{"formula": "MnNbVO6", "sg": "Cm", "xc": "r²SCAN+U shifted to the HSE06 gap", "refractive index at 589 nm for light polarized along c": 2.33, "refractive index n along [010] at λ = 589 nm": 2.38, "refractive index n at 589 nm for polarisation normal to (100)": 2.65}